{"formula": "CaLa2Mg3", "sg": "P4/mmm", "case": "dilute Cu solute", "xc": "r2SCAN", "remark": "it replaces Mg; with a chemical potential of -0.23 eV for the replaced atom", "solution energy relative to the elemental solute [eV]": 0.02}
{"formula": "hexagonal Sb₂Te", "case": "dilute solid solution of scandium", "xc": "r2SCAN+rVV10", "remark": "it replaces Sb; with a chemical potential of 0.0 eV for the replaced atom", "solution energy relative to the elemental solute [eV]": -3.06}
{"formula": "Cu", "sg": "Fm-3m", "case": "dilute Ir solute", "xc": "r2SCAN", "remark": "it replaces Cu", "solution energy relative to the elemental solute [eV]": 0.25, "ΔH_sol at saturation [eV]": 0.25, "solute misfit volume [Å³ per solute atom]": 3.7, "maximum binding energy between the solute and a neighbouring vacancy [eV]": -0.12}
{"formula": "tetragonal CaMnBi₂", "sg": "P4/nmm", "case": "dilute solid solution of tellurium", "xc": "r2SCAN+rVV10", "remark": "it replaces Bi; with a chemical potential of -0.12 eV for the replaced atom", "solution energy relative to the elemental solute [eV]": -0.95}